Calculated properties

LDA predicts that a (1 1 0)-oriented surface of uranium antimonide USb (Pm-3m, no. 221) (d_slab = 7.8 Å) has a net magnetization of 1.38 μB per atom. vdW-DF2 gives ordered In0.75Ga0.25Te (Cmmm, no. 65) a density of electronic states g(E) within roughly 0.4 eV on either side of the Fermi level of 0.433 states/eV per atom. HSE06 gives P_O in B2BaO6Pb (R-3, no. 148) (1 in every 24 substituted) a unit-cell edge length a of 5.143 angstrom, a lattice constant c of 18.35 angstrom, a mean dopant–nearest-neighbour distance of 1.926 angstrom and a ΔV_atom/V_atom of 2.627 %. PBEsol gives a neutral N interstitial in ScTaFe4 (F-43m) (24-atom cell) a density of electronic states g(E) within roughly 0.4 eV on either side of the Fermi level of 0.991 states/eV per atom, a spin polarisation of the electronic states near the Fermi level of -10.72 %, a net magnetic moment of the simulation cell (spin only) of 20.58 μ_B and a max. atomic spin moment m_s of 1.734 μ_B. MACE-MPA-0 (machine-learned potential) gives GdYPd6In (P3m1) a volume per atom of 19.4 Å3/atom. PBEsol predicts that Te_I (site 2 of 2) in a sheet of Bi2I2SSe (1 in every 12 substituted) (remark: doubtful) has a CBM depth below vacuum of 5.92 eV. HSE06 gives Cd substituting for Sn (5-fold site) in Ba2Ag4InSn3 (C222) (1 in 9) a substitution energy E_sub of 0.37 eV. r2SCAN predicts that neutral V_N in calcium nitride Ca2N (R-3m, no. 166) (36 atoms per supercell) has a density of electronic states g(E) within roughly 0.4 eV on either side of the Fermi level of 0.319 states/eV per atom. r2SCAN predicts that ordered Ta0.5Nb0.5SiP (P4mm, no. 99) has a unit-cell edge length a of 3.426 angstrom, a lattice constant c of 7.734 angstrom, a crystallographic density D_x of 7.170 g/cm3, an average nearest-neighbor distance ⟨d_NN⟩ of 2.552 angstrom and an average distance from Ta to its 9 nearest neighbors of 2.641 angstrom. BEEF-vdW predicts that the (010) surface of MgCd2S3 (Immm) (10.7 Å film) (remark: doubtful: it includes the strain energy of another functional's geometry) has a surface formation energy of 0.38 J m-2. HSE06 predicts that a (10-10)-oriented slab of cobalt nickel germanide CoNiGe (thickness t ≈ 11 Å (ordered-cell indices), Ru substitution at the outermost Co sites) (remark: doubtful) has a work function of 4.64 eV. PBEsol gives a neutral S-on-Pt antisite (site 2 of 2) in TiSnPt2S8 (P2/m) (24-atom cell) a calculated E_gap (HOMO-LUMO) of 0.000 eV. HSE06 predicts that a (1 0 0)-oriented surface of Ta4Ru intermetallic (I4/m, no. 87) (d_slab = 7.2 Å) has a calculated band-gap energy of 0.00 eV. HSE06 gives a (11-20)-oriented slab of PtAu3 intermetallic (~7 Å slab cut parallel to {110} of the cubic parent structure, with Li occupying the outermost Au sites) (remark: doubtful) a density of electronic states g(E) within roughly 0.2 eV on either side of the Fermi level of 0.291 states/eV per atom. r2SCAN gives a (10-11)-oriented surface of chromium palladium carbide Cr2Pd2C (R-3m, no. 166) (d_slab = 9.6 Å) (remark: doubtful: the reference from which the result counts may be unsound) a surface formation energy of 1.28 J m-2. PBEsol gives a (1 1 0)-oriented surface of Hf2MoPd intermetallic (P4/mmm, no. 123) (d_slab = 7.0 Å) a surface formation energy of 2.28 J m-2.